Computed values

[DD-PBE0 on HSE06 geometries] wurtzite gallium(III) nitride (P6_3mc, No. 186), substitutional molybdenum impurity at the gallium site (Mo_{Ga}), charge +2, spin 1/2, about Cs symmetry, nucleus: Ga with 4 N at 1.92 to 2.01 Å, 3.26 Å from the atom with the most spin, mean of 2 alike: ⁶⁹Ga quadrupolar coupling constant CQ = 25.3 MHz, site spin magnetisation (Voronoi-cell integration) = 0.011 electrons
[PBEsol on HSE06 geometries] beta-gallia (C2/m, No. 12), substitutional lithium impurity at the gallium site (Li_{Ga}), charge +1, spin 3/2, on the Ga site with 4 O at a mean 1.84 Å, about Cs symmetry, nucleus: Ga with 4 O at 1.82 to 1.89 Å, 3.54 Å from the atom with the most spin, mean of 2 alike (remark: the ground state is unsure; the sign means little, as η is near 1): ⁶⁹Ga quadrupolar coupling constant CQ = -20.3 MHz